huntite-type EuAl3B4O12: calculated and measured properties

Lattice constant a: calculated: DFT-PBEsol 9.326 Å | lab: 9.319 Å (huntite)
Lattice constant c: calculated: DFT-PBEsol 7.274 Å | lab: 7.273 Å (huntite)